r2SCAN+rVV10 gives an O atom (in O3Ru; bonded to Ru, and to P of the surface) of reacted RuO4 (split into O3Ru (on In and P) and O (on In and P)) on pristine InP(110) (areal coverage of 0.68 per square nanometer) (remark: other products may be lower) an O-Ru bond distance of 2.00 Å, a r(O_ads–P_surf) of 1.56 Å and a height relative to the topmost heavy atom of the surface before adsorption of 1.7 Å.